Calculated properties

LDA predicts that K4Cl3F (space group Pm-3m, no. 221) (remark: doubtful: it includes the strain energy of another functional's geometry) has a formation energy referenced to the Fm-3m phases of KCl and KF of 77.48 meV/atom.